crystal & symmetry & system & functional & remark & result \\
\hline
monoclinic HfPt2S2Se4 & C2/m, No. 12 & atomically thin sheet, 2 layers thick & r2SCAN+D3(BJ) & - & electron affinity 4.66 eV \\
cubic LiCu3ZrTe4 & P-43m, No. 215 & - & r²SCAN & - & onset of strong absorption (10 per μm) 2.213 eV; reflectance at 589 nm 34.65 %; refractive index at 589 nm 3.847; extinction coefficient at 589 nm 0.230; refractive index at 193 nm 2.118; extinction coefficient at 193 nm 1.564 \\
Zr5Ti4Ir4 & I4/m & (110) surface, 7.5 Å film & HSE12 & - & density of states within about 0.2 eV of the Fermi level 0.443 states/eV per atom \\
monoclinic In2TeSe & Cm, No. 8 & - & rVV10 & doubtful: it relaxed to a cell whose proportions differ from the given one's by over 8% & calculated smallest direct gap 0.565 eV \\
hexagonal RuCoNi2 & P-6m2, No. 187 & (11-20) facet, 6.4 Å thin film & r²SCAN & doubtful & work function 4.32 eV \\
orthorhombic TiTa2Mo & Immm, No. 71 & (010) facet, 4.6 Å thin film & GGA-PBEsol & - & surface energy 2.50 J/m² \\
cubic Fr2LiYAt6 & Fm-3m, No. 225 & S_At, on 1 of 24 sublattice sites & GGA-PBEsol & - & substitution energy 1.36 eV \\
triclinic Hf3Zr4CN6 & P1, No. 1 & V_N^{0} (site 2 of 6), 28-site supercell & GGA-PBEsol & - & density of states within about 0.4 eV of the Fermi level 0.295 states/eV per atom \\
tetragonal TaW5Mo4 & P4/mmm, No. 123 & (110) facet, 8.9 Å thin film & r²SCAN & - & surface energy 3.28 J/m² \\
VRuCoSi3 & R3m & Pt substituting for Ru, 1 in 4 & r2SCAN+SOC & - & substitution energy -0.75 eV \\
monoclinic TaMo2Si6 & C2/m, No. 12 & (100) facet, 11.8 Å thin film & r²SCAN & - & surface energy 2.44 J/m² \\
TiW2CrN2 & P4mm & (110) surface, 6.3 Å film & r²SCAN & - & work function 3.91 eV \\
tetragonal Zr2Ta2Rh & I4/mmm, No. 139 & (101) facet, 6.5 Å thin film & GGA-PBEsol & - & work function 3.16 eV \\
monoclinic Ca2PdAu & P21/m, No. 11 & - & r2SCAN+SOC & - & density of states within about 0.2 eV of the Fermi level 0.357 states/eV per atom \\
tetragonal SrZn2Ge2 & P4/nmm, No. 129 & (100) facet, 6.5 Å thin film & PET-OMat-S (machine-learned potential) & - & surface energy 0.63 J/m² \\
tetragonal LaAu2ZnAl & I-4m2, No. 119 & (100) facet, 4.2 Å thin film & HSE & doubtful: it includes the strain energy of another functional's geometry & surface energy 1.19 J/m² \\